{"formula": "cubic Hf3N4", "sg": "I-43d", "case": "+3% uniaxial strain along [110], other dimensions held", "observed": "unstrained Hf3N4 (cubic (c-Hf3N4), I-43d): band gap = 1.8 eV", "xc": "GW (G0W0@r²SCAN)", "calculated E_g (direct) [eV]": 1.618}
{"formula": "SrIrGe₃", "sg": "Fmm2", "xc": "optB88-vdW", "atomic volume [Å³ per atom]": 21}
{"formula": "TiW", "sg": "Amm2", "xc": "r2SCAN", "unit-cell parameter a [Å]": 4.472, "b [Å]": 6.388, "c lattice constant [Å]": 9.001, "mass per unit volume [g/cc]": 11.97, "mean nearest-neighbor separation [Å]": 2.717}
{"formula": "RbLiZrF₆", "sg": "P312", "xc": "HSE06", "remark": "doubtful", "hole conductivity effective mass (directional harmonic mean) [m_e]": 6.377}